When CsReF8 (No. 129) is calculated with DFT (r2SCAN), the Cs-site Vzz is 7.05 ×10²¹ V/m², the asymmetry parameter η of the Cs EFG tensor is 0.00, the Cs quadrupolar coupling constant CQ (absolute value) is 0.584 MHz, the frequency of the uppermost Cs NQR line is 0.125 MHz, the Re-site Vzz is 23.9 ×10²¹ V/m² and the asymmetry parameter η of the Re EFG tensor is 0.00.